Crystal & Space group & Theory & R(450 nm) [%] & R(550 nm) [%] & R(633 nm) [%] & R(650 nm) [%] \\
\hline
CaLa$_2$ScBi$_4$ & #10 & r²SCAN+rVV10 & 40 & 34 & 33 & 34 \\
Hf$_4$Ir$_2$Cu$_3$ & #164 & DFT (r2SCAN) & 47 & 53 & 57 & 58 \\
La$_2$IrSn$_2$ & #12 & DFT (r2SCAN) & 45 & 46 & 44 & 45 \\
TaCoRuGa & #216 & DFT (r2SCAN) & 50 & 47 & 46 & 47 \\
Ti$_2$RhAu & #123 & DFT (r2SCAN) & 48 & 47 & 56 & 58 \\
Y2Zn6Sn3 & P-62m & DFT (r2SCAN) & 66 & 64 & 63 & 63 \\
ScZrGa$_6$ & #123 & DFT (r2SCAN) & 65 & 63 & 60 & 59 \\
trigonal CaPaNi2P2 & P-3m1, no. 164 & DFT (r2SCAN) & 41 & 51 & 49 & 49 \\
TaNb$_2$Ge & #82 & DFT (r2SCAN) & 52 & 54 & 56 & 57 \\
NbPd$_9$Ga$_2$ & #123 & DFT (r2SCAN) & 60 & 65 & 65 & 65 \\
Rh2PtSn2 & Cmc21 & DFT (r2SCAN) & 48 & 50 & 54 & 54 \\
Sc$_6$C$_2$O$_2$N & #12 & DFT (r2SCAN) & 30 & 31 & 29 & 29 \\
Mg$_5$GaSn$_6$ & #65 & DFT (r2SCAN) & 78 & 79 & 78 & 78 \\
Y$_2$ZrRh$_3$ & #164 & DFT (r2SCAN) & 36 & 42 & 49 & 50 \\
Sc$_2$Pt$_4$AlGe & #38 & DFT (r2SCAN) & 47 & 50 & 50 & 50 \\
MgRuB & #70 & DFT (r2SCAN) & 49 & 50 & 51 & 51 \\
YbRu2Al10 & Cmcm & DFT (r2SCAN) & 58 & 57 & 56 & 56 \\
LaAgGa2 & Pnma & DFT (r2SCAN) & 62 & 60 & 60 & 60 \\
Sr3Mn2IrO9 & P-3m1 & r²SCAN+U & 28 & 27 & 35 & 36 \\
MgZrRhCu & #216 & DFT (r2SCAN) & 50 & 40 & 38 & 40 \\
SrPd$_3$Sb & #74 & DFT (r2SCAN) & 49 & 50 & 51 & 52 \\
EuHfRh$_2$ & #123 & DFT (r2SCAN) & 44 & 46 & 53 & 55 \\
Pt$_8$GaAl$_2$ & #71 & DFT (r2SCAN) & 57 & 61 & 61 & 61 \\
Ca$_2$NiZn & #11 & DFT (r2SCAN) & 56 & 61 & 59 & 58 \\